wurtzite Ga0.75Sc0.25N with Gd on 4.17% of the cation sites, stress-free, one quasi-random Ga34Sc12Gd2N48 cell
functional: HSE06
remark: not checked against measurements
piezoelectrically stiffened longitudinal sound velocity along the c axis: 7.07 km s⁻¹

hexagonal wurtzite Al0.75Sc0.25N with a cation-site Ca fraction of 2.08% and an anion-site O fraction of 2.08%, relaxed lattice parameters and positions (zero stress), one Al35Sc12CaN47O SQS, no configurational averaging
functional: HSE06
piezoelectrically stiffened longitudinal sound velocity along the c axis: 9.28 km s⁻¹

wurtzite AlN with Be on 12.5% of the cation sites and compensating vacancies on 4.17% of the N sites, stress-free, one quasi-random Al42Be6N46 cell
functional: r²SCAN
piezoelectrically stiffened longitudinal sound velocity along the c axis: 10.91 km s⁻¹

Ga-substituted wurtzite Al0.67Sc0.33N (8.33% cation-site substitution), (0001) film, +2% epitaxial strain, one Al28Sc16Ga4N48 SQS supercell
functional: PBEsol
remark: not checked against measurements
piezoelectrically stiffened longitudinal sound velocity along the c axis: 7.92 km s⁻¹

wurtzite AlN co-doped with Mg (12.5% of cation sites) and Si (12.5% of cation sites), relaxed lattice parameters and positions (zero stress), one Al36Mg6Si6N48 SQS, no configurational averaging
functional: LDA
piezoelectrically stiffened longitudinal sound velocity along the c axis: 10.62 km s⁻¹

wurtzite Al0.75Sc0.25N co-doped with Zn (2.08% of cation sites) and Si (2.08% of cation sites), relaxed lattice parameters and positions (zero stress), one Al34Sc12SiZnN48 SQS, no configurational averaging
functional: LDA
piezoelectrically stiffened longitudinal sound velocity along the c axis: 9.08 km s⁻¹

wurtzite ZnO co-doped with Na (4.17% of cation sites) and Ga (4.17% of cation sites), relaxed lattice parameters and positions (zero stress), one Zn44Na2Ga2O48 SQS, no configurational averaging
functional: r2SCAN+rVV10
remark: not checked against measurements
piezoelectrically stiffened longitudinal sound velocity along the c axis: 6.41 km s⁻¹

wurtzite GaN with Be on 8.33% of the cation sites and Zr on 8.33% of the cation sites, stress-free, one quasi-random Ga40Be4Zr4N48 cell
functional: r2SCAN+rVV10
remark: not checked against measurements
piezoelectrically stiffened longitudinal sound velocity along the c axis: 7.77 km s⁻¹

wurtzite AlN with Y on 8.33% of the cation sites, (0001) film at +1% biaxial strain, one quasi-random Al44Y4N48 cell
functional: r2SCAN+rVV10
remark: not checked against measurements
piezoelectrically stiffened longitudinal sound velocity along the c axis: 9.97 km s⁻¹

Zn-substituted wurtzite BeO (41.7% cation-site substitution), relaxed lattice parameters and positions (zero stress), one Be28Zn20O48 SQS, no configurational averaging
functional: HSE06
remark: not checked against measurements
piezoelectrically stiffened longitudinal sound velocity along the c axis: 8.50 km s⁻¹

wurtzite AlN co-doped with Ga (12.5% of cation sites) and Gd (12.5% of cation sites), relaxed lattice parameters and positions (zero stress), one Al36Ga6Gd6N48 SQS, no configurational averaging
functional: PBEsol
piezoelectrically stiffened longitudinal sound velocity along the c axis: 8.30 km s⁻¹

Gd-substituted wurtzite Al0.67Sc0.33N (8.33% cation-site substitution), relaxed lattice parameters and positions (zero stress), one Al28Sc16Gd4N48 SQS, no configurational averaging
functional: HSE06
piezoelectrically stiffened longitudinal sound velocity along the c axis: 7.96 km s⁻¹

wurtzite Al0.67Sc0.33N with B on 2.08% of the cation sites, stress-free, one quasi-random Al31Sc16BN48 cell
functional: PBEsol
piezoelectrically stiffened longitudinal sound velocity along the c axis: 8.52 km s⁻¹

wurtzite GaN co-doped with Zn (4.17% of cation sites) and Ta (2.08% of cation sites), relaxed lattice parameters and positions (zero stress), one Ga45Zn2TaN48 SQS, no configurational averaging
functional: HSE06
remark: not checked against measurements
piezoelectrically stiffened longitudinal sound velocity along the c axis: 7.90 km s⁻¹

wurtzite GaN with Mg on 12.5% of the cation sites and Mo on 4.17% of the cation sites, stress-free, one quasi-random Ga40Mg6Mo2N48 cell
functional: LDA
remark: not checked against measurements
piezoelectrically stiffened longitudinal sound velocity along the c axis: 7.62 km s⁻¹

wurtzite AlN co-doped with Mg (6.25% of cation sites) and Mo (2.08% of cation sites), relaxed lattice parameters and positions (zero stress), one Al44Mg3MoN48 SQS, no configurational averaging
functional: LDA
piezoelectrically stiffened longitudinal sound velocity along the c axis: 10.28 km s⁻¹